Computed values

crystal  symmetry  theory  remark  calculated E$_g$ [eV]  measured
LiCaSb$_2$  P4/nmm  r²SCAN+rVV10  -  0.00  -
Li$_2$SeO$_4$·H$_2$O  P2$_1$  HSE06  -  6.44  -
TlZnF3  Pm-3m  HSE06  -  5.06  -
LiZnAs  P6$_3$mc  DD-r²SCANH with spin-orbit coupling  -  1.40  LiZnAs (F-43m): band gap 1.51 eV
BaVN$_2$  Cmce  HSE06  -  1.19  -
NaVWO6  P-1  r2SCAN  -  3.23  -
NaGaS$_2$  C2/c  HSE06  -  3.72  -
Cu$_3$HgTeI$_3$  C222$_1$  HSE06  -  1.81  -
TeOF$_2$  P2$_1$  r2SCAN  -  4.86  -
NaSrBN$_2$  Aem2  HSE06  -  3.47  -
Tl$_2$SeO$_3$  C2  HSE06  -  3.95  -
cubic Ag$_2$O  Pn-3m  HSE06  -  1.14  band gap 1.4 eV (direct, approximate)
Na$_3$VO$_4$  Pmn2$_1$  GW (G0W0@r²SCAN)  -  7.04  -
Li$_2$ZrP$_2$  P-3m1  HSE06+D3  -  0.00  -
RbTlSe  P2$_1$/m  DD-r²SCANH with spin-orbit coupling  -  2.37  -
RbCdAs  P4/nmm  r²SCAN+rVV10  -  0.58  -
Hg$_2$WO$_4$  P2/c  an optimally tuned hybrid with spin-orbit coupling  -  3.58  -
Cs2Te3  Immm  r²SCAN+rVV10  -  0.94  -
AgAu3S2  R-3m  HSE06  -  2.35  -
NiHfS$_2$  P3m1  HSE06  -  0.68  -
La$_2$GeI$_2$  R-3m  HSE06+D3  -  0.62  -
NdTaO$_4$  P2$_1$/c  HSE06  4f levels left out  5.22  -
KBr$_3$  R-3m  HSE06+D3  -  3.07  -
wurtzite CuH  -  r2SCAN  -  0.74  -